Calculated properties

r²SCAN predicts that yttrium bromide (YBr3) (P6_3/m, #176) (remark: doubtful: it relaxed to a cell whose proportions differ from the given one's by over 8%) has an electron band mass of 1.42 m_e.
mBEEF predicts that C11H24Cl6Al2Te2 (P-1, #2) (remark: doubtful) has an electron band mass of 5.15 m_e.
GGA-PBEsol gives SrCuSBr (P4/nmm, #129) (remark: doubtful: the gap is so narrow that the bands may be inverted) an electron band mass of 0.35 m_e.
HSE predicts that NaLiZnTe2 (P3m1, #156) has an electron band mass of 0.14 m_e.
GGA-PBEsol gives GeSi2O6 (C222, #21) (-1.6% equibiaxial strain in (001)) an electron band mass of 0.54 m_e.
r²SCAN predicts that HfSn3S8 (P3m1, #156) has an electron band mass of 0.50 m_e.
HSE predicts that Ba2Ca2AsBiS (I4mm, #107) (fixed Ba2Ca2SbBiS cell) has an electron band mass of 0.27 m_e.
rev-vdW-DF2 predicts that Sn2AlTaO6 (R-3, #148) has an electron band mass of 1.01 m_e.
revTPSS predicts that TiSi3O8 (P2/m, #10) (+0.5% equibiaxial strain in (001)) has an electron band mass of 1.09 m_e.
DFT-LDA predicts that Ba2BiAsO6 (Fm-3m, #225) has an electron band mass of 0.30 m_e.
GGA-PBEsol predicts that Cs2LiScCl6 (Fm-3m, #225) (remark: doubtful) has an electron band mass of 2.22 m_e.
PBEsol+D3(BJ) predicts that C6H18Si2Te (C2/c, #15) has an electron band mass of 0.77 m_e.
HSE gives Rb2GeBr2I2 (I4/mmm, #139) (+2% equibiaxial strain in (001)) an electron band mass of 0.23 m_e.
mBJ predicts that pyrite-type GeN2 (Pa-3, #205) (-3% uniaxial strain parallel to [111]) has an electron band mass of 0.59 m_e.
vdW-DF3-opt2 predicts that BaSr3O3 (Imm2) (remark: doubtful: the gap is so narrow that the bands may be inverted) has an electron band mass of 0.26 m_e.
r²SCAN predicts that Bi2YS4Cl (C2/m, #12) (under an applied pressure of 1.5 GPa) has an electron band mass of 0.27 m_e.
r2SCAN+rVV10 predicts that C10H14O4Ni (P-1) (remark: doubtful) has an electron band mass of 7.21 m_e.
HSEsol gives LiFeBr2I2 (C2, #5) (+1.5% equibiaxial strain in (001)) an electron band mass of 7.83 m_e.
r²SCAN gives β-TaNO (under an applied pressure of 15 GPa) an electron band mass of 0.76 m_e.
DFT-LDA gives SnH2Br2 (C2/c) an electron band mass of 0.44 m_e.
GGA-PBEsol gives Sc3Y2Ga2N7 (R3m) (-1.2% biaxial strain in the (0001) plane) an electron band mass of 0.32 m_e.
GGA-PBEsol predicts that orthorhombic KCNS (+1% uniaxial strain parallel to [100]) (remark: doubtful: the result may have an error that comes from the set-up or the analysis) has an electron band mass of 0.99 m_e.
GGA-PBEsol gives Ca2BiNbO6 (C2/m) an electron band mass of 0.47 m_e.
r2SCAN+rVV10 predicts that Sb4SSe3Te2 (R3m, #160) (-1% equibiaxial strain in (0001)) has an electron band mass of 0.16 m_e.
r2SCAN+D3(BJ) predicts that C16H11IS (P1, #1) has an electron band mass of 3.15 m_e.
GGA-PBEsol gives Si2C3 (C2/m, #12) (uniaxial ε_[100] = +2%, ε⊥ = 0) an electron band mass of 0.57 m_e.
DFT-LDA gives Cs4RbCuSb2 (R-3m, #166) (+2% uniaxial strain parallel to [1-100]) (remark: doubtful: the gap is so narrow that the bands may be inverted) an electron band mass of 0.16 m_e.
DFT-LDA gives Mg4ZnS5 (R3m, #160) (+1.5% uniaxial strain parallel to [11-20]) an electron band mass of 0.23 m_e.
GGA-PBEsol predicts that CaSnC2O6 (R-3, #148) (-1.5% equibiaxial strain in (0001)) has an electron band mass of 1.09 m_e.
r2SCAN+D3(BJ) gives C2N2S (Pbca, #61) (+2% equibiaxial strain in (100)) an electron band mass of 1.68 m_e.
r2SCAN-L gives Zr3TiS8 (P-43m) (remark: doubtful) an electron band mass of 0.87 m_e.
r²SCAN gives Sr4CdS5 (I4/mmm, #139) an electron band mass of 0.37 m_e.